## K4CdAs2 (R-3m)
r²SCAN results
electron effective mass: 0.26 m_0

## 1T-PtS2 (P-3m1), +3% biaxial strain in the (10-10) plane, other dimensions held
HSE06+D3 results
electron effective mass: 0.34 m_0

## Mg3WN4 (C2/m), +1% biaxial strain in the (001) plane, other dimensions held
GGA-PBEsol results
electron effective mass: 1.18 m_0

## In2Ga2SSe3 (Pm)
EV93 results
electron effective mass: 0.21 m_0

## Ag2ZnSiS4 (Pc), +1% uniaxial strain along [001]
PBEsol+D3 results
electron effective mass: 0.20 m_0

## C14H22CuN4 (P-1)
r2SCAN+D3(BJ)-ATM results
remark: doubtful
electron effective mass: 5.26 m_0

## TlSbF<sub>8</sub> (Amm2, #38)
GGA-PBEsol results
electron effective mass: 0.37 m_0

## HfZr3TiO10 (R3m)
GGA-PBEsol results
electron effective mass: 2.79 m_0